Calculated properties

the transition state of the gas-phase abstraction ScCp2Cl + SiH3 → ScCp2 + SiH3Cl, doublet path by ωB97X-D3(BJ) → interatomic distance R(Sc-Cl) of the cleaving bond 2.70 Å, Mayer bond order (MBO) of the Sc–Cl bond being broken 0.45, bond-forming Si···Cl distance 2.27 Å, Si–Cl Mayer bond order (forming bond) 0.69